Compound  Space group  Case  Method  Substitution energy E_sub [eV]
In2Ga5P7  Imm2  Cd substituting for In, 1 in 4  PET-OMat-S (machine-learned potential)  0.70